{"compound": "Hg3BrF5", "space_group": "Cm, monoclinic", "method": "r²SCAN+D4", "stabilisation energy of the polar phase relative to the non-polar reference [meV/atom]": 91.1, "polarization switching barrier [meV/atom]": 94.0}
{"compound": "Rb2ZrTe2Se", "space_group": "Cmc21, orthorhombic", "method": "r²SCAN+rVV10", "stabilisation energy of the polar phase relative to the non-polar reference [meV/atom]": 7.9, "polarization switching barrier [meV/atom]": 7.9}
{"compound": "Ca3SnGe2Te6", "space_group": "Pm, monoclinic", "method": "rev-vdW-DF2", "stabilisation energy of the polar phase relative to the non-polar reference [meV/atom]": 5.3, "polarization switching barrier [meV/atom]": 5.3}
{"compound": "Hg2IF3", "space_group": "Cm", "method": "r²SCAN+D4", "stabilisation energy of the polar phase relative to the non-polar reference [meV/atom]": 15.6}
{"compound": "stibiotantalite (TaSbO4)", "method": "r²SCAN+rVV10, an upper bound", "stabilisation energy of the polar phase relative to the non-polar reference [meV/atom]": 2.9, "polarization switching barrier [meV/atom]": 2.9}
{"compound": "GeF3", "space_group": "P-1", "method": "r²SCAN, an upper bound", "stabilisation energy of the polar phase relative to the non-polar reference [meV/atom]": 0.0, "polarization switching barrier [meV/atom]": 0.0}
{"compound": "GaO(OH)", "space_group": "R3m, rhombohedral", "method": "r²SCAN+D4", "stabilisation energy of the polar phase relative to the non-polar reference [meV/atom]": 12.9, "polarization switching barrier [meV/atom]": 12.9}
{"compound": "MgCrO4·5H2O", "space_group": "P-1, triclinic", "method": "r²SCAN+rVV10, an upper bound", "stabilisation energy of the polar phase relative to the non-polar reference [meV/atom]": 0.0, "polarization switching barrier [meV/atom]": 0.0}
{"compound": "Na2TiMoO6", "space_group": "R3, rhombohedral", "method": "r²SCAN, an upper bound", "stabilisation energy of the polar phase relative to the non-polar reference [meV/atom]": 16.8, "polarization switching barrier [meV/atom]": 16.8}
{"compound": "orthorhombic KH2AsO4", "method": "r²SCAN+rVV10, an upper bound", "stabilisation energy of the polar phase relative to the non-polar reference [meV/atom]": 10.0, "polarization switching barrier [meV/atom]": 10.0}
{"compound": "RbNa2Nb3O9", "space_group": "P3c1, trigonal", "method": "r²SCAN+rVV10, an upper bound", "stabilisation energy of the polar phase relative to the non-polar reference [meV/atom]": 9.1, "polarization switching barrier [meV/atom]": 9.1}
{"compound": "Cs2SnS3", "space_group": "Cmcm, orthorhombic", "method": "r²SCAN+rVV10, an upper bound", "stabilisation energy of the polar phase relative to the non-polar reference [meV/atom]": 0.0, "polarization switching barrier [meV/atom]": 0.0}
{"compound": "Bi2Te3", "space_group": "C2/m, monoclinic", "method": "r²SCAN+D4", "stabilisation energy of the polar phase relative to the non-polar reference [meV/atom]": 0.0, "polarization switching barrier [meV/atom]": 0.0}
{"compound": "K2C2O4·H2O", "space_group": "C2/c, monoclinic", "method": "r²SCAN+rVV10, an upper bound", "stabilisation energy of the polar phase relative to the non-polar reference [meV/atom]": 0.0, "polarization switching barrier [meV/atom]": 0.0}
{"compound": "Na2CdZnF6", "space_group": "P21/c", "method": "r²SCAN, an upper bound", "stabilisation energy of the polar phase relative to the non-polar reference [meV/atom]": 0.0, "polarization switching barrier [meV/atom]": 0.0}
{"compound": "KTP-type NaTiO(AsO4)", "method": "r²SCAN, an upper bound", "stabilisation energy of the polar phase relative to the non-polar reference [meV/atom]": 20.4, "polarization switching barrier [meV/atom]": 20.4}